Simulation summary

Pt₂MgP (Pnma, #62); r²SCAN; DOS(EF): 0.22 per eV per atom
ordered La₄Sn₀.₅Ge₂.₅ (I4̄, #82); r²SCAN; DOS(EF): 0.026 per eV per atom
V14WAl (Cmmm); r²SCAN; DOS(EF): 1.00 per eV per atom
Zn₅Ag₂Pd (I4/mmm, #139); r²SCAN; DOS(EF): 0.26 per eV per atom